Computed values

ScInN2 in P3m1, 3 + 3 superlattice by PBE (remark: doubtful: it includes the strain energy of another functional's geometry) -> ΔHf -0.83 eV per atom
Sn2S2SeTe in P3m1 by optB88-vdW (remark: doubtful: it includes the strain energy of another functional's geometry) -> ΔHf -0.26 eV per atom
HfNbSi2C4 in P3m1, 2 + 2 superlattice by PET-OMat-S (machine-learned potential) -> ΔHf 0.05 eV per atom
TiGaAl2Sb2As2 in Pmm2, 4 + 4 superlattice by PBE -> ΔHf -0.17 eV per atom
Na2BiSbS3Te in Cm, 1 + 1 superlattice by BLYP (remark: doubtful: it includes the strain energy of another functional's geometry) -> ΔHf -0.63 eV per atom
In3AlPNSb2 in Pmm2, 1 + 1 superlattice by PET-OMAD-S (machine-learned potential) -> ΔHf 0.00 eV per atom
HfSi2C3 in P63mc by PET-OMat-S (machine-learned potential) -> ΔHf -0.07 eV per atom
indium sodium lithium oxide (In2NaLiO2) in P4/mmm, 1 + 1 superlattice by PBE -> ΔHf -0.97 eV per atom
Al3SbAs2 in P3m1 by PBE -> ΔHf -0.34 eV per atom
Pt3Sn2TeS in R3m by PBEsol (remark: doubtful: it relaxed to a cell whose proportions differ from the given one's by over 8%) -> ΔHf -0.28 eV per atom
gadolinium scandium oxide in P-3m1, 2 + 2 superlattice by MACE-MPA-0 (machine-learned potential) -> ΔHf -3.52 eV per atom
Ti2Nb2Si3Pd in Pmmm by PBEsol -> ΔHf -0.55 eV per atom